DFT results

Within r2SCAN meta-GGA, an O atom (bonded to 1 Ga and 3 Zn; 2.69 Å from the defect) at an O vacancy holding two H (charge 0; as two H on metals; the missing O was bonded to 2 In and 1 Zn; nearest metals In at 2.0 Å, In at 2.1 Å, Zn at 2.2 Å, Ga at 2.9 Å and Zn at 3.3 Å) in amorphous InGaZnO4 (cooled at 3 K/ps) (remark: not checked against measurements; a learned potential made the glass; with the core hole its sign may differ) is found to have an initial-state O 1s core-level binding energy shift relative to the O average in the defect-free film of 0.50 eV and an O 1s BE shift (initial state only, same atom, defective minus pristine) of -0.21 eV.